When Y2CuSb4 (space group No. 115) is calculated with r2SCAN+rVV10, the Cu–Sb nearest-neighbor distance is 2.53 Å, the minimum Sb–Sb interatomic distance is 3.04 Å and the Y–Cu nearest-neighbor distance is 3.10 Å.

We ran DFT (r2SCAN) on ZrTiCu2 (space group No. 123) and found that its DOS at EF is 0.52 per eV per atom.